A sheet of NbSn2S4Se2 [C2/m] (1 layer) was studied in TM (remark: doubtful: it includes the strain energy of another functional's geometry), where its heat of formation equals -0.6 eV atom⁻¹.
Within r2SCAN meta-GGA, a neutral Pt antisite on the Ga site (Pt_Ga) (8-fold site) in La2ScPt4Ga3 [P-4m2] (30 atoms per supercell) is found to have a mean radial shift ⟨Δr⟩ of the defect's first neighbours (negative if inward) of 0.035 Å and a maximum change in position of a host atom of 0.186 Å.
Ca2Mn2CuNiAs4 [I2_12_12_1] was studied in N12, where its electronic DOS in a window of about ±0.4 eV centered on the Fermi energy equals 0.702 states/eV per atom, its near-EF spin polarization equals -32.00 % and its largest atomic spin magnetic moment equals 3.280 μ_B.
the Fe3Co2Ni3 (110) surface [P4mm] (5.2 Å thick film) was studied in HSE06 hybrid DFT, where its computed band gap equals 0.0 eV.
Within DFT (PBEsol), the (100) surface of SrPd2P4 [I4/mmm] (6.9 Å film) is found to have an electronic DOS in a window of about ±0.2 eV centered on the Fermi energy of 0.184 states/eV per atom.
Within DFT (PBEsol), Na substituting for Ca in Ba3CaAu [R-3m] (1 in 7) is found to have an electronic DOS in a window of about ±0.4 eV centered on the Fermi energy of 1.158 states/eV per atom.
Within SG4, the TaPt2Ni (100) surface [Pmmn] (4.4 Å thick film) is found to have an E_vac − EF of 5.0 eV.
the CaPd2PAs (100) surface [I4mm] (4.2 Å thick film) was studied in r2SCAN+D3(BJ), where its γ_surf equals 1.2 J/m².